DFT results

crystal & space group & system & theory & remark & result \\
\hline
Al2Pt & Fm-3m & O hopping between interstitial positions & DFT (r2SCAN) & not checked against measurements; the lowest interstitial has a host atom off its site, which may take a high barrier to reach; in the undisturbed crystal it would dissolve less, bind to vacancies more strongly and perhaps move faster; reaching this path from the most stable site may cost more & activation barrier for 3D migration neglecting zero-point vibrational energy 0.88 eV; 3D migration energy barrier E_m with zero-point correction 0.86 eV \\
Ge-substituted AlAs (F-43m, Al-site dopant fraction 6.25%, dopant concentration 1.4×10²¹ cm⁻³) & - & periodic charge-neutral doping, pristine r2SCAN lattice constants, SOC not included & DFT (r2SCAN) & not checked against measurements; its carriers are neither clearly free nor bound & CBM weight on Ge 7.1 %; minority-spin CBM minus majority-spin CBM 0.028 eV \\
indium gallium oxide (amorphous, 1 In per 2 Ga) & - & 14 O atoms (those within 4 Å of the defect) at an O vacancy holding one H (charge +1; as H on metal; the missing O was bonded to 2 Ga; nearest metals Ga at 1.8 Å, Ga at 2.0 Å, Ga at 2.7 Å, In at 3.3 Å and In at 3.6 Å) & DFT (r2SCAN) & not checked against measurements; a learned potential made the glass; without the cell's charged background, about 0.2 eV higher per unit of positive charge & average defect-induced change in the initial-state O 1s binding energy of the same atoms 0.16 eV \\
Al3YN4 & Cm & point defect Pb_Al, alloy with ordered site occupancy, 2a crystallographic site with 4 adjacent nitrogen atoms, 1.96 Å away on average & DD-RSH-CAM & spin-orbit coupling matters here, and is left out; a charge may not be stable; this method missed its lab check & transition level ε(+/0) measured from the VBM 2.52 eV; donor ionization energy (+/0) 1.73 eV; acceptor ionization energy (0/−) 2.53 eV; transition level ε(0/−) measured down from the CBM 1.73 eV; transition level ε(−/2−) measured from the VBM 4.06 eV; transition level ε(−/2−) measured down from the CBM 0.20 eV \\
(-111) facet of monoclinic HfO2 hydroxylated to 2.3 terminal and 2.3 bridging OH sites per nm² & - & band of the antisymmetric C-H stretch of CH2 bonded to C and Ga (mixed with the antisymmetric C-H stretch of CH3 bonded to C; one mode per cell) at the reacting site after the step O-H* + GaEt3 → O-GaEt2* + C2H6, 1.3 nm² supercell & DFT (PBEsol) & the product may have lower forms & average bond length for the stretching mode 1.106 Å \\
an N vacancy near the interface of Si3N4 on Si(001) & - & 0.5 Å into the Si from interface 2, at a site bonded to 3 Si & DFT (r2SCAN) & one site in one model; shallow levels aren't counted; the carrier is trapped on other atoms nearby; its rebonding leaves an atom further out short of a bond & stable defect charge at E_F − E_V = 0, with E_V that of Si 0.00 e \\
unpassivated clean InAs(110) surface & - & neutral Sn atom on In's site, surface cell area 1.57 nm² & rev-vdW-DF2//r2SCAN+rVV10 & r2SCAN+rVV10 missed its lab check; may include the trapping of the dopant's carrier & surface segregation energy from the 6th atomic layer, negative if favorable -0.37 eV; ΔE_seg(L6→L2), negative for favourable segregation 0.01 eV; E_seg (layer 6 → layer 3), negative if favorable -0.03 eV; E_seg, 6th → 4th layer (negative if favorable) -0.01 eV \\
the reaction Ir(acac)(CO)2* → Ir(CO)2* + acac* on Ir(111) precovered with 5.6 CO per nm² & - & 1.61 nm² cell, acac: acetylacetonate & harmonic transition-state theory on rev-vdW-DF2 & this method missed its lab check on clean surfaces' barriers; DFT didn't follow the whole path; may be too fast, as any rise to the separated fragments isn't counted & lg(k_fwd/s⁻¹) at 200 °C 2.8; lg(k_fwd/s⁻¹) at 300 °C 4.6; lg(k_fwd/s⁻¹) at 400 °C 5.9; log10(s_r) at 300 °C, with s_r the reactive sticking coefficient without blocking by the layer 0.0 \\
α-cristobalite SiO2(101) with 4.9 OCH3 per nm² & - & etch step (*O)3Si(OCH3) + HF(g) + H2O(g) → (*O)3SiF + CH3OH(g) + H2O(g) (HF replacing OCH3, with H2O as the proton's relay), 1.63 nm² cell & r2SCAN+rVV10 & - & new Si-F bond length in the product 1.58 Å \\
solid Ga2(tBu)4(CH5N2)2 (CH5N2 has SMILES C[N-]N) & - & ordered P21/c representation of a disordered molecular crystal, 2-formula-unit primitive cell, hypothetically packed as in the analogous Al compound & PBE0-D4//rev-vdW-DF2 & the same calculation in rev-vdW-DF2 missed its lab check on differences between like compounds; melting and decomposition are ignored; this method overstates metal-organics' vapor pressures, on average over tenfold & common logarithm of the equilibrium vapor pressure in Pa at 25 °C -1.1; common logarithm of the equilibrium vapor pressure in Pa at 125 °C 3.5; common logarithm of the equilibrium vapor pressure in Pa at 175 °C 5.0; common logarithm of the equilibrium vapor pressure in Pa at 225 °C 6.2; subl. temp. (VP = 1 mmHg) 363 K \\
Al(C2H5)2Cl* on Al-terminated D0₂₃ (tI16) ZrAl3(110) & - & - & detailed balance with unit sticking on optB88-vdW//rev-vdW-DF2 & the same calculation in rev-vdW-DF2 missed its lab check on binding energies; some starts fell apart, so it may be short-lived & common logarithm of the desorption rate coefficient k_des in s⁻¹ at 200 °C 1.1; common logarithm of the desorption rate coefficient k_des in s⁻¹ at 300 °C 4.0; common logarithm of the desorption rate coefficient k_des in s⁻¹ at 400 °C 6.0 \\
Co/Si-terminated CoSi2(110) with adsorbed CoH(PF3)3 & - & - & rev-vdW-DF2 & - & net Bader charge of the adsorbate -0.45 e; change in work function due to adsorption of one adsorbate per 1.62 nm² 0.30 eV; maximum harmonic vibrational wavenumber of the adsorbate 1423 cm-1 \\